{"compound": "Ru(0001)-(2×2) with 0.25 ML of O in hcp sites", "system": "surface Ru atom (bonded to 9 Ru, and to C of the adsorbate; 1.2 Å below the adsorbate-free surface's top heavy atom; one of 2 alike) beside reacted InMe3 (split into CH3In (on Ru) and 2 × CH3 (on Ru)), adsorbate coverage of 0.99 per nm²", "method": "r2SCAN+rVV10", "remark": "other products may be lower", "Ru-Ru bond length (min) [angstrom]": 2.59, "d_max(Ru–Ru) [angstrom]": 2.71, "bond length between surface Ru and adsorbate C [angstrom]": 2.14}